NaGeP (10-10) surface in P6<sub>3</sub>mc, t<sub>film</sub> = 12.5 Å / HISS / calculated minimum vertical band gap 1.285 eV
MgCu<sub>2</sub>O<sub>3</sub> in Pmmn, Bi dopant on a Cu site, Bi doping level: 25% / DFT-r2SCAN / lattice parameter a 4.067 Å / lattice constant b 10.00 Å / length of lattice vector c 3.449 Å / doped-site bond distance d<sub>avg</sub>, averaged over the 4 nearest neighbours 2.248 Å / change in cell volume per atom 15.38 %
Cr<sub>2</sub>InCl<sub>6</sub> (10-11) surface in P-31m, t<sub>film</sub> = 12.7 Å / DFT-PBEsol / workfunction 4.75 eV
CdHg<sub>2</sub>Te<sub>3</sub> in F222 / PET-MAD-S 1.6 (machine-learned potential) / heat of formation -0.07 eV per atom
LaAlOSe<sub>2</sub> in C2/m / DFT-PBEsol / lattice parameter a 11.45 Å / lattice constant b 3.875 Å / length of lattice vector c 8.398 Å / mass density 6.060 g/cm^3 / mean nearest-neighbour distance 2.322 Å / cell angle beta (conventional cell) 90.47 °
D024 TiPt3 in P63/mmc, Na substituting for Pt (site 1 of 2), 2.78% Na / MS-PBEl (remark: doubtful: the average over energy may be far from the value at the Fermi level itself, and can even change the other way) / DOS within ~0.4 eV of E<sub>F</sub> 0.484 states/eV per atom
BaSnS<sub>3</sub> (001) surface in Pnma, t<sub>film</sub> = 7.3 Å / DFT-PBEsol / electron affinity (EA) 3.67 eV
FeN<sub>2</sub> (iron dinitride) in Pnnm / DFT-PBEsol / DOS within ~0.2 eV of E<sub>F</sub> 0.835 states/eV per atom